Simulation summary

We ran GGA-PBEsol on InGa3Al2N6 (space group R3) (-1% biaxial strain in the (11-20) plane) and found that its average electron effective mass is 0.20 m0.